Simulation summary

Task: estimate the r²SCAN result for the (101) face of tetragonal Nb4MoGe3 [I4/mcm, no. 140] (6.8 Å thick film).
Answer: mean distance to the nearest neighbour 2.628 Å, distance between the film's outermost nuclei 5.553 Å and shortest distance between two atoms 2.570 Å

Q: What does r²SCAN give for the (001) face of tetragonal Sc2GaSn3 [I4_1/amd, no. 141] (15.1 Å thick film)?
A: The mean distance to the nearest neighbour is 2.960 Å, the distance between the film's outermost nuclei is 13.28 Å and the shortest distance between two atoms is 2.939 Å.

Q: What does r²SCAN give for the (100) face of tetragonal La6AgGa [I4/mmm, no. 139] (8.0 Å thick film)?
A: The mean distance to the nearest neighbour is 3.237 Å, the distance between the film's outermost nuclei is 5.497 Å and the shortest distance between two atoms is 3.188 Å.

Task: estimate the GGA-PBEsol result for a (311)-oriented film of platinum dialuminide (≈7 Å thick, Al → Ni substitution at the outermost Al sites).
Answer: mean distance to the nearest neighbour 2.453 Å, height between the outermost atoms 5.463 Å and distance from a replaced site to the nearest atom of the rest of the film 2.405 Å

Task: estimate the r²SCAN result for the (010) face of monoclinic Hf2NiGeSi [C2/m, no. 12] (5.8 Å thick film).
Answer: mean distance to the nearest neighbour 2.479 Å, distance between the film's outermost nuclei 4.237 Å and shortest distance between two atoms 2.166 Å

Task: estimate the r²SCAN result for the (10-10) face of hexagonal CaPtAl [P-62m, no. 189] (17.8 Å thick film).
Answer: mean distance to the nearest neighbour 2.713 Å, distance between the film's outermost nuclei 17.04 Å and shortest distance between two atoms 2.507 Å

Task: estimate the GGA-PBEsol result for a (101)-oriented film of Zr5Ga3 (≈7 Å thick, Ga → Si substitution at the outermost Ga sites).
Answer: mean distance to the nearest neighbour 2.731 Å, height between the outermost atoms 5.766 Å and distance from a replaced site to the nearest atom of the rest of the film 2.682 Å

Task: estimate the GGA-PBEsol result for a (010)-oriented film of Rb2AgNbS4 (≈14 Å thick, S → Se substitution at the outermost S sites).
Answer: mean distance to the nearest neighbour 2.585 Å, height between the outermost atoms 12.62 Å and distance from a replaced site to the nearest atom of the rest of the film 2.403 Å

Task: estimate the HSE result for the (010) face of monoclinic lithium metaplumbate [C2/c, no. 15] (4.6 Å thick film).
Answer: mean distance to the nearest neighbour 1.995 Å, distance between the film's outermost nuclei 3.154 Å and shortest distance between two atoms 1.931 Å

Task: estimate the r²SCAN result for the (100) face of tetragonal Zr2Ge [I4/mmm, no. 139] (5.8 Å thick film).
Answer: mean distance to the nearest neighbour 2.810 Å, distance between the film's outermost nuclei 4.613 Å and shortest distance between two atoms 2.714 Å

Task: estimate the r²SCAN result for the (100) face of orthorhombic ScAgGa [Immm, no. 71] (6.7 Å thick film).
Answer: mean distance to the nearest neighbour 2.702 Å, distance between the film's outermost nuclei 4.774 Å and shortest distance between two atoms 2.539 Å

Q: What does r2SCAN+rVV10 give for a free-standing 2D crystal of orthorhombic WSnS4 [Pmmn, no. 59] (4 ML)?
A: The mean distance to the nearest neighbour is 2.444 Å, the height between the outermost atoms is 21.04 Å and the mean spacing of the layers is 5.979 Å.

Q: What does HSE give for the (11-20) face of rhombohedral calcium hafnate [R-3, no. 148] (11.0 Å thick film)?
A: The mean distance to the nearest neighbour is 2.070 Å, the distance between the film's outermost nuclei is 10.09 Å and the shortest distance between two atoms is 1.957 Å.

Task: estimate the HSE result for the (100) face of monoclinic CdSbP [C2, no. 5] (8.8 Å thick film).
Answer: mean distance to the nearest neighbour 2.484 Å, distance between the film's outermost nuclei 7.521 Å and shortest distance between two atoms 2.186 Å

Task: estimate the r²SCAN result for the (101) face of tetragonal V8Cr [I4/mmm, no. 139] (8.4 Å thick film).
Answer: mean distance to the nearest neighbour 2.420 Å, distance between the film's outermost nuclei 7.114 Å and shortest distance between two atoms 2.362 Å

Q: What does r²SCAN give for the (010) face of orthorhombic In2TeMoO8 [Cmmm, no. 65] (6.9 Å thick film)?
A: The mean distance to the nearest neighbour is 1.947 Å, the distance between the film's outermost nuclei is 6.710 Å and the shortest distance between two atoms is 1.726 Å.

Task: estimate the r2SCAN+D3(BJ) result for a free-standing 2D crystal of orthorhombic ZrSnSe4 [Pmn2_1, no. 31] (3 ML).
Answer: mean distance to the nearest neighbour 2.687 Å, height between the outermost atoms 15.68 Å and mean spacing of the layers 6.261 Å

Q: What does r²SCAN give for the (010) face of B19′ TiPd (13.6 Å thick film)?
A: The mean distance to the nearest neighbour is 2.651 Å, the distance between the film's outermost nuclei is 11.29 Å and the shortest distance between two atoms is 2.602 Å.

Task: estimate the r²SCAN result for the (110) surface of BaCa2Sn [Cmcm] (9.5 Å film).
Answer: mean distance to the nearest neighbour 3.277 Å, distance between the film's outermost nuclei 8.525 Å and shortest distance between two atoms 3.116 Å

Q: What does r²SCAN give for the (110) face of cubic CsNa2Bi [Fm-3m, no. 225] (8.6 Å thick film)?
A: The mean distance to the nearest neighbour is 3.405 Å, the distance between the film's outermost nuclei is 6.632 Å and the shortest distance between two atoms is 3.195 Å.

Task: estimate the GGA-PBEsol result for the (110) surface of MnPtCuAl [F-43m] (8.5 Å film).
Answer: mean distance to the nearest neighbour 2.549 Å, distance between the film's outermost nuclei 6.591 Å and shortest distance between two atoms 2.516 Å

Task: estimate the GGA-PBEsol result for a (10-10)-oriented film of Ba2YS3 (thickness ≈ 14 Å, indices referred to the ordered cell, Sr substituted for the outermost Ba).
Answer: mean distance to the nearest neighbour 2.849 Å, height between the outermost atoms 12.94 Å and distance from a replaced site to the nearest atom of the rest of the film 2.902 Å

Q: What does r²SCAN give for the (110) face of tetragonal Mg3Sc4Ru [P4/mmm, no. 123] (4.5 Å thick film)?
A: The mean distance to the nearest neighbour is 2.869 Å, the distance between the film's outermost nuclei is 2.300 Å and the shortest distance between two atoms is 2.581 Å.

Q: What does r²SCAN give for the (010) surface of Zr2TiRuN4 [P21/m] (4.8 Å film)?
A: The mean distance to the nearest neighbour is 1.985 Å, the distance between the film's outermost nuclei is 3.433 Å and the shortest distance between two atoms is 1.830 Å.